Calculated properties

reaction Ru(Me-amd)2(CO)2* → Ru(Me-amd)2(CO)* + CO* on Ru(0001) precovered with 10.1 H per nm², 1.59 nm² cell, Me-amd: N,N'-dimethylacetamidinate / rev-vdW-DF2 (remark: the search may have missed a lower arrangement of the layer) / breaking Ru-C bond distance at the TS: 2.34 Å / modulus of the imaginary harmonic frequency of the transition structure on a rigid slab: 84 cm^-1 / net charge on the adsorbate at the saddle point (Bader partitioning): -0.54 e / ZPE correction to Ea,fwd: 0.02 eV